{"compound": "a free-standing (111) film of 5 cation layers cut from monoclinic (P21/c) Hf0.5Zr0.5O2", "system": "Hf and Zr in alternate planes, with 3 H2O taken up on each face per 49 Å² cell", "method": "one-shot HSE06 on r2SCAN+rVV10 orbitals and geometries", "remark": "the same calculation in r2SCAN+rVV10 missed its lab check", "surface energy (mean of both faces, relative to the crystal and free H2O at 0 K) [J/m²]": 0.09, "average adsorption energy E_ads per H2O molecule, referenced to the clean slab (negative if favourable) [eV]": -1.224}
{"compound": "an isolated pair of neutral Mg and Ti atoms", "system": "lowest electronic state found, head-on collision, by centre-of-mass energy", "method": "scalar-relativistic PBE0", "remark": "not checked against measurements", "distance of closest approach at 1 eV [Å]": 2.157, "distance of closest approach at 3 eV [Å]": 1.885, "distance of closest approach at 10 eV [Å]": 1.506, "distance of closest approach at 30 eV [Å]": 1.197, "distance of closest approach at 100 eV [Å]": 0.904, "distance of closest approach at 300 eV [Å]": 0.627}